Simulation summary

Within LDA, Ti3AgS3(0001) surface in #194 (8.9 Å thick film) is found to have an electron work function of 4.12 eV.
Within PBE+D3(BJ), Pt4SSe7 in Pm is found to have a density of states within about 0.4 eV of the Fermi energy of 0.240 states/eV per atom.
Germanium replacing antimony (site 6 of 6) in In2Ga3AlSb6 in #156 (sublattice concentration 1/18) was studied in r2SCAN, where its lattice parameter a equals 4.421 Å, its cell length c equals 21.71 Å, its ⟨d⟩ from the doped site to its 4 NNs equals 2.498 Å and its per-atom volume change ΔV/V0 equals -1.328 %.
Within LAK, neutral niobium on the lead site in Pb2AlNbO6 in #6 (supercell size: 30 atoms) (remark: doubtful: the moment doesn't fit the electron count, so bands are partly filled on this k-mesh) is found to have a M_tot per cell of 2.167 μ_B and a largest atomic spin magnetic moment of 1.639 μ_B.
Within PBE, neutral titanium on the hafnium site in ordered Ti0.5Hf0.5O2 in #51 (24-atom cell, chemical potentials of the pure elements) (remark: doubtful) is found to have a formation energy of 0.90 eV.
Oxygen replacing carbon (site 2 of 3) in TiNb5C3N3 in #8 (16.7% O substitution) was studied in PBE, where its density of states within about 0.4 eV of the Fermi energy equals 0.381 states/eV per atom.
Mg4TeSSe2 in #121 was studied in PBE (remark: doubtful), where its highest Γ-point phonon frequency of the simulation cell equals 382.8 cm^-1.
Arsenic replacing oxygen in MgO in #225 (sublattice concentration 1/27) was studied in SevenNet-l3i5 (machine-learned potential), where its ΔE_sub equals 9.24 eV.
In6N5P in P3m1 was studied in PBE+D2 (remark: doubtful: it includes the strain energy of another functional's geometry), where its formation enthalpy equals 0.06 eV atom⁻¹.
Lead replacing antimony in Sb2Te3 in #166 (biaxial ε∥ = -1% on (0001), doping level 1/14) was studied in PBE+D3(BJ) (remark: doubtful), where its ΔE_sub equals -0.31 eV.
SnSi5C4Ge2 in #156 was studied in r2SCAN (remark: doubtful: it includes the strain energy of another functional's geometry), where its formation enthalpy equals 0.32 eV atom⁻¹.
Cl substituting for O (site 3 of 6) in WMoO6 in Pc (8.33% Cl) was studied in r2SCANh (remark: doubtful: the moment doesn't fit the electron count, so bands are partly filled on this k-mesh), where its theoretical largest gap near EF equals 0.271 eV, its theoretical energy separation between the highest filled and lowest empty states equals 0.000 eV, its M_tot per cell equals 0.556 μ_B and its largest atomic spin magnetic moment equals 0.394 μ_B.
TiSnO4(100) surface in #65 (10.0 Å thick film) was studied in LDA, where its theoretical lowest direct bandgap equals 0.952 eV.
Sr2HfZrS4O2 in #12 was studied in LDA, where its electron band mass equals 0.27 mₑ.
Within SevenNet-0 (machine-learned potential), neutral tellurium on the gallium site in Ge2SbGaTe5 in #156 (36-atom cell, chemical potentials of the pure elements) (remark: doubtful: it includes the strain energy of another functional's geometry) is found to have a formation energy of 0.86 eV.
ordered Sn0.25Ge0.75 in #160 was studied in PET-OMAD-S (machine-learned potential), where its volume per atom equals 25.7 Å³ per atom.